Calculated properties

crystal  case  functional  remark  initial-state O 1s core-level binding energy shift relative to the O average in the defect-free film [eV]  initial-state oxygen 1s core-electron binding energy minus that of the same atom without the defect [eV]
amorphous In-Ga-Zn-O (In:Ga:Zn = 1:1:4)  O atom (of a hydroxyl; neighbours Zn at 1.97 Å (which has 4 O), Zn at 2.08 Å (5 O), Zn at 2.21 Å (5 O); H at 0.976 Å; 0.98 Å from the defect) at interstitial H (charge +1; as a hydroxyl; nearest metals Zn at 2.4 Å, Zn at 2.5 Å, Zn at 2.5 Å, Zn at 2.7 Å and In at 3.2 Å)  DFT (r2SCAN)  not checked against measurements; a learned potential made the glass; without the cell's charged background, about 0.2 eV higher per unit of positive charge; with the core hole its sign may differ  1.09  1.15
amorphous In-Zn oxide (In:Zn = 1:3)  O atom (bonded to 1 In and 3 Zn; to 1 In and 4 Zn without the defect; 3.22 Å from the defect) at an O vacancy with one H 3.9 Å away (charge -1; as H on metal; the missing O was bonded to 1 In and 3 Zn; the metals nearest to the vacant site are Zn at 1.5 Å, Zn at 1.7 Å, Zn at 1.8 Å, Zn at 2.6 Å and Zn at 2.9 Å)  DFT (r2SCAN)  not checked against measurements; a learned potential made the glass; metals trap two of the electrons, and in HSE06 such forms are almost never as stable as charge +1; without the cell's charged background, about 0.2 eV higher per unit of positive charge; with the core hole its sign may differ  -0.09  0.05
amorphous In-Ga-Zn-O (In:Ga:Zn = 3:1:1)  O atom (bonded to 3 In and 1 Zn; 2.65 Å from the defect) at an O vacancy with one H 2.9 Å away (charge -1; as H on metal; the missing O was bonded to 2 In, 1 Ga and 1 Zn; the metals nearest to the vacant site are Ga at 1.4 Å, In at 2.0 Å, In at 2.2 Å, Zn at 2.4 Å and Ga at 3.2 Å)  DFT (r2SCAN)  not checked against measurements; a learned potential made the glass; the structure isn't a minimum in HSE06; it may ionize in a larger cell; metals trap two of the electrons, and in HSE06 such forms are almost never as stable as charge +1; without the cell's charged background, about 0.2 eV higher per unit of positive charge; with the core hole its sign may differ  0.58  0.05
In₂O₃ (amorphous)  O atom (bonded to 3 In; 2.92 Å from the defect) at an O vacancy with one H 3.8 Å away (charge -1; as H on metal; the missing O was bonded to 3 In; the metals nearest to the vacant site are In at 1.8 Å, In at 1.9 Å, In at 2.2 Å, In at 3.5 Å and In at 3.5 Å)  DFT (r2SCAN)  not checked against measurements; a learned potential made the glass; it may ionize in a larger cell; metals trap two of the electrons, and in HSE06 such forms are almost never as stable as charge +1; without the cell's charged background, about 0.2 eV higher per unit of positive charge; with the core hole its sign may differ  0.10  0.21
amorphous In-Ga-Zn-O (In:Ga:Zn = 3:2:1)  O atom (bonded to 3 In and 1 Zn; 3.55 Å from the defect) at an O vacancy (charge 0; the missing O was bonded to 3 In; nearest metals In at 1.7 Å, In at 2.0 Å, In at 2.3 Å, Ga at 3.0 Å and Ga at 3.5 Å)  DFT (r2SCAN)  not checked against measurements; a learned potential made the glass; with the core hole its sign may differ  0.35  -0.23
amorphous In-Zn oxide (In:Zn = 5:1)  O atom (bonded to 3 In and 1 Zn; 2.93 Å from the defect) at interstitial H (charge +1; as a hydroxyl; nearest metals In at 2.4 Å, In at 2.6 Å, Zn at 2.8 Å, In at 2.8 Å and In at 2.8 Å)  DFT (r2SCAN)  not checked against measurements; a learned potential made the glass; without the cell's charged background, about 0.2 eV higher per unit of positive charge; with the core hole its sign may differ  0.15  0.06
amorphous Ga-Zn oxide (Ga:Zn = 1:1)  O atom (bonded to 2 Ga and 1 Zn; 3.64 Å from the defect) at an O vacancy (charge 0; the missing O was bonded to 2 Ga and 1 Zn; nearest metals Ga at 1.5 Å, Ga at 1.6 Å, Zn at 2.3 Å, Zn at 3.3 Å and Ga at 3.6 Å)  DFT (r2SCAN)  not checked against measurements; a learned potential made the glass; with the core hole its sign may differ  -0.61  -0.14
amorphous oxide of In and Zn in the atomic ratio 2:1  O atom (bonded to 2 In; to 2 In and 1 Zn without the defect; 1.55 Å from the defect) at an O vacancy holding two H (charge +2; as one H on metal and a hydroxyl; the missing O was bonded to 2 In and 2 Zn; nearest metals Zn at 2.2 Å, In at 2.2 Å, Zn at 2.3 Å, In at 2.6 Å and In at 2.9 Å)  DFT (r2SCAN)  not checked against measurements; a learned potential made the glass; includes a lasting rearrangement of the glass; without the cell's charged background, about 0.2 eV higher per unit of positive charge; with the core hole its sign may differ  -0.14  -0.02
amorphous oxide of In and Zn in the atomic ratio 1:2  O atom (bonded to 1 In and 3 Zn; 3.22 Å from the defect) at an O vacancy (charge 0; the missing O was bonded to 2 In and 2 Zn; nearest metals Zn at 1.7 Å, In at 2.1 Å, In at 2.1 Å, Zn at 2.7 Å and Zn at 3.3 Å)  DFT (r2SCAN)  not checked against measurements; a learned potential made the glass; it may ionize in a larger cell; with the core hole its sign may differ  -0.12  -0.04
amorphous In-Ga-Zn-O (In:Ga:Zn = 5:1:6)  O atom (bonded to 3 In and 1 Zn; 3.93 Å from the defect) at interstitial H (charge -1; as a hydroxyl; nearest metals Zn at 2.4 Å, Zn at 2.4 Å, In at 2.6 Å, In at 2.7 Å and Ga at 3.1 Å)  DFT (r2SCAN)  not checked against measurements; a learned potential made the glass; it may ionize in a larger cell; metals trap two of the electrons, and in HSE06 such forms are almost never as stable as charge +1; without the cell's charged background, about 0.2 eV higher per unit of positive charge; with the core hole its sign may differ  0.10  -0.16
amorphous oxide of In and Ga in the atomic ratio 1:2  O atom (bonded to 1 In and 2 Ga; 3.96 Å from the defect) at interstitial H (charge -1; as a hydroxyl; nearest metals Ga at 2.5 Å, In at 2.6 Å, Ga at 2.8 Å, In at 2.9 Å and Ga at 2.9 Å)  DFT (r2SCAN)  not checked against measurements; a learned potential made the glass; metals trap two of the electrons, and in HSE06 such forms are almost never as stable as charge +1; includes a lasting rearrangement of the glass; without the cell's charged background, about 0.2 eV higher per unit of positive charge; with the core hole its sign may differ  0.30  0.16
amorphous oxide of Ga and Zn in the atomic ratio 1:5  O atom (bonded to 1 Ga and 3 Zn; 2.94 Å from the defect) at interstitial H (charge -1; as a hydroxyl; nearest metals Zn at 2.5 Å, Zn at 2.6 Å, Zn at 2.7 Å, Zn at 2.8 Å and Zn at 2.9 Å)  DFT (r2SCAN)  not checked against measurements; a learned potential made the glass; metals trap two of the electrons, and in HSE06 such forms are almost never as stable as charge +1; includes a lasting rearrangement of the glass; without the cell's charged background, about 0.2 eV higher per unit of positive charge; with the core hole its sign may differ  0.16  0.33
amorphous In-Ga-Zn-O (In:Ga:Zn = 1:3:2)  O atom (bonded to 2 Ga and 1 Zn; 3.24 Å from the defect) at interstitial H (charge -1; as H on metal; nearest metals Zn at 1.7 Å, Zn at 1.7 Å, Ga at 2.6 Å, Ga at 3.0 Å and Zn at 3.6 Å)  DFT (r2SCAN)  not checked against measurements; a learned potential made the glass; usually not the lowest form at this charge; without the cell's charged background, about 0.2 eV higher per unit of positive charge; with the core hole its sign may differ  0.09  0.14
amorphous In-Ga-Zn-O (In:Ga:Zn = 1:2:1)  O atom (bonded to 1 In and 3 Ga; 3.21 Å from the defect) at interstitial H (charge -1; as a hydroxyl; nearest metals Ga at 2.5 Å, Ga at 2.5 Å, Ga at 2.8 Å, In at 2.8 Å and In at 3.0 Å)  DFT (r2SCAN)  not checked against measurements; a learned potential made the glass; it may ionize in a larger cell; metals trap two of the electrons, and in HSE06 such forms are almost never as stable as charge +1; includes a lasting rearrangement of the glass; without the cell's charged background, about 0.2 eV higher per unit of positive charge; with the core hole its sign may differ  -0.10  -0.25
amorphous In-Ga-Zn-O (In:Ga:Zn = 1:4:1)  O atom (bonded to 1 In, 1 Ga and 2 Zn; 3.86 Å from the defect) at interstitial H (charge +1; as a hydroxyl; nearest metals Zn at 2.4 Å, In at 2.7 Å, In at 2.8 Å, Zn at 2.9 Å and Ga at 3.2 Å)  DFT (r2SCAN)  not checked against measurements; a learned potential made the glass; without the cell's charged background, about 0.2 eV higher per unit of positive charge; with the core hole its sign may differ  0.02  0.18
amorphous oxide of In and Zn in the atomic ratio 1:1  O atom (bonded to 2 In and 2 Zn; 2.87 Å from the defect) at an O vacancy (charge +2; the missing O was bonded to 2 In and 2 Zn; nearest metals Zn at 2.1 Å, Zn at 2.2 Å, In at 2.3 Å, In at 2.8 Å and In at 3.3 Å)  DFT (r2SCAN)  not checked against measurements; a learned potential made the glass; without the cell's charged background, about 0.2 eV higher per unit of positive charge; with the core hole its sign may differ  0.28  0.48
amorphous oxide of In and Ga in the atomic ratio 1:5  O atom (bonded to 3 Ga; 3.29 Å from the defect) at interstitial H (charge +1; as a hydroxyl; nearest metals Ga at 2.5 Å, Ga at 2.6 Å, In at 2.8 Å, Ga at 2.8 Å and In at 2.9 Å)  DFT (r2SCAN)  not checked against measurements; a learned potential made the glass; without the cell's charged background, about 0.2 eV higher per unit of positive charge; with the core hole its sign may differ  0.41  0.04
amorphous Ga-Zn oxide (Ga:Zn = 1:2)  O atom (bonded to 1 Ga and 3 Zn; 2.71 Å from the defect) at an O vacancy holding one H (charge -1; as H on metal; the missing O was bonded to 1 Ga and 3 Zn; nearest metals Zn at 1.8 Å, Zn at 1.9 Å, Zn at 1.9 Å, Ga at 2.3 Å and Zn at 3.2 Å)  DFT (r2SCAN)  not checked against measurements; a learned potential made the glass; metals trap two of the electrons, and in HSE06 such forms are almost never as stable as charge +1; without the cell's charged background, about 0.2 eV higher per unit of positive charge; with the core hole its sign may differ  0.02  -0.16
amorphous In-Ga-Zn-O (In:Ga:Zn = 2:1:2)  O atom (bonded to 4 In; 3.98 Å from the defect) at interstitial H (charge -1; as a hydroxyl; nearest metals In at 2.6 Å, In at 2.7 Å, Ga at 2.7 Å, In at 2.8 Å and In at 3.0 Å)  DFT (r2SCAN)  not checked against measurements; a learned potential made the glass; it may ionize in a larger cell; metals trap two of the electrons, and in HSE06 such forms are almost never as stable as charge +1; includes a lasting rearrangement of the glass; without the cell's charged background, about 0.2 eV higher per unit of positive charge; with the core hole its sign may differ  0.13  0.27
amorphous In-Ga-Zn-O (In:Ga:Zn = 10:1:1)  O atom (bonded to 3 In and 1 Zn; 2.98 Å from the defect) at interstitial H (charge +1; as a hydroxyl; nearest metals In at 2.6 Å, Ga at 2.7 Å, In at 2.7 Å, In at 3.3 Å and In at 3.4 Å)  DFT (r2SCAN)  not checked against measurements; a learned potential made the glass; includes a lasting rearrangement of the glass; without the cell's charged background, about 0.2 eV higher per unit of positive charge; with the core hole its sign may differ  -0.28  -0.03
Ga₂O₃ (amorphous)  O atom (bonded to 3 Ga; 2.69 Å from the defect) at an O vacancy holding two H (charge 0; as two H on metals; the missing O was bonded to 3 Ga; nearest metals Ga at 1.8 Å, Ga at 1.9 Å, Ga at 2.0 Å, Ga at 2.8 Å and Ga at 3.2 Å)  DFT (r2SCAN)  not checked against measurements; a learned potential made the glass; with the core hole its sign may differ  0.24  -0.13
amorphous In-Ga-Zn-O (In:Ga:Zn = 2:3:1)  O atom (bonded to 1 In, 1 Ga and 1 Zn; 3.21 Å from the defect) at interstitial H (charge -1; as a hydroxyl; nearest metals Zn at 2.4 Å, Zn at 2.5 Å, In at 2.6 Å, Ga at 2.9 Å and Ga at 3.3 Å)  DFT (r2SCAN)  not checked against measurements; a learned potential made the glass; metals trap two of the electrons, and in HSE06 such forms are almost never as stable as charge +1; includes a lasting rearrangement of the glass; without the cell's charged background, about 0.2 eV higher per unit of positive charge; with the core hole its sign may differ  -0.92  -0.61
amorphous In-Ga-Zn-O (In:Ga:Zn = 2:1:3)  O atom (bonded to 3 In; 2.97 Å from the defect) at an O vacancy (charge +2; the missing O was bonded to 3 In and 1 Zn; nearest metals In at 2.1 Å, In at 2.4 Å, In at 2.7 Å, Zn at 2.8 Å and Zn at 3.4 Å)  DFT (r2SCAN)  not checked against measurements; a learned potential made the glass; includes a lasting rearrangement of the glass; without the cell's charged background, about 0.2 eV higher per unit of positive charge; with the core hole its sign may differ  -0.19  0.45
amorphous In-Ga-Zn-O (In:Ga:Zn = 2:1:1)  O atom (bonded to 1 In, 1 Ga and 1 Zn; 3.01 Å from the defect) at an O vacancy with one H 3.1 Å away (charge -1; as H on metal; the missing O was bonded to 1 Ga and 2 Zn; the metals nearest to the vacant site are Zn at 1.6 Å, Ga at 1.6 Å, Zn at 2.2 Å, Zn at 2.6 Å and In at 3.3 Å)  DFT (r2SCAN)  not checked against measurements; a learned potential made the glass; the structure isn't a minimum in HSE06; it may ionize in a larger cell; metals trap two of the electrons, and in HSE06 such forms are almost never as stable as charge +1; without the cell's charged background, about 0.2 eV higher per unit of positive charge; with the core hole its sign may differ  -0.32  -0.05